Calculated properties

Task: estimate the harmonic transition-state theory on optB88-vdW//rev-vdW-DF2 result for the decomposition of surface-bound MoBr4 to surface-bound MoBr3 and Br on Mo(110) with 8.0 coadsorbed N atoms per nm² (lateral cell area: 1.12 nm²) (remark: the same calculation in rev-vdW-DF2 missed its lab check on clean surfaces' barriers; the saddle has no imaginary mode on a rigid slab; the layer rearranges into a higher form than its reference, and a lower one may exist).
Answer: log10 γ (reaction probability per gas-phase collision with the surface, no blocking by the layer, 300 °C) 0.0

Q: What does harmonic transition-state theory on rev-vdW-DF2 give for the reaction Ru(PhEt)(chd)* → Ru(cyclo[C(CHCH3)CHCHCHCHCH])(chd)* + H* on Ru(0001) precovered with 3.8 NH per nm² (1.59 nm² cell, PhEt: ethylbenzene, chd: 1,3-cyclohexadiene) (remark: this method missed its lab check on clean surfaces' barriers; any barrier to entering the layer is left out; may be too fast, as any rise to the separated fragments isn't counted)?
A: The log10 γ (reaction probability per gas-phase collision with the surface, no blocking by the layer, 300 °C) is 0.0.